Calculated properties

KMgZnBO3Cl2 (space group R3); SevenNet-l3i5+D3(BJ) (machine-learned potential); arithmetic mean of the Voigt and Reuss shear moduli: 12.26 GPa; E_VRH: 32.23 GPa; max. Γ phonon freq. (computed cell): 1221 cm^-1; KZn₂BO₃Cl₂–KMg₂BO₃Cl₂ mixing energy (R32 endmembers as reference): -0.848 meV/atom; Voigt-Reuss-Hill Poisson ratio ν_VRH: 0.314; aggregate compressional wave velocity V_P: 4.458 km/s
monoclinic Cr₂TiNbHf₂N₆ (space group C2, No. 5); r2SCAN meta-GGA; mean separation ⟨d⟩ between titanium and its 6 closest neighbors: 2.168 Å; mean separation ⟨d⟩ between niobium and its 6 closest neighbors: 2.229 Å
trigonal Ag₃Al₂GaS₆ (space group P31m, No. 157); r2SCAN meta-GGA; calculated band gap E_g: 1.89 eV
monoclinic Y₂C₃N₆ (space group C2/m, No. 12); PET-OMAD-S (machine-learned potential); B_0: 105 GPa